DFT results

Within r2SCAN meta-GGA, the (0 0 1) face of Ti8Al (space group I4/mmm, tetragonal) (t_film = 5.9 Å) is found to have a surface energy of 1.87 J/m^2.